Simulation summary

Fe<sub>4</sub>CoSb<sub>2</sub>Te<sub>2</sub> in Cm, no. 8; r2SCAN meta-GGA; average surface energy γ<sub>avg</sub> of the Wulff particle: 0.32 J m⁻²; flatness of the Wulff construction: 1.07; elongation of the equilibrium crystal shape: 3.07; Wulff shape sphericity Ψ: 0.74; ΔE<sub>f</sub> (5 nm particle): 0.075 eV per atom
zinc metaarsenite in P4<sub>2</sub>/mbc, no. 135; r2SCAN meta-GGA; average surface energy γ<sub>avg</sub> of the Wulff particle: 0.32 J m⁻²; fractional area of the dominant set of symmetry-equivalent faces on the Wulff polyhedron: 48 %; flatness of the Wulff construction: 1; elongation of the equilibrium crystal shape: 1.7; Wulff shape sphericity Ψ: 0.87; ΔE<sub>f</sub> (5 nm particle): -1.344 eV per atom